Simulation summary

Crystal  Case  Functional  Remark  IAO atomic charge of silicon in the electronic ground state [e]
SiO2 on Si(001) under 1.5% biaxial compression  Si atom (bonded to 1 O at 1.64 Å and 3 Si at 2.30 to 2.33 Å; 2.4 Å into the Si from the interface) in a stack  DFT-HSE06  one small model of the interface  0.47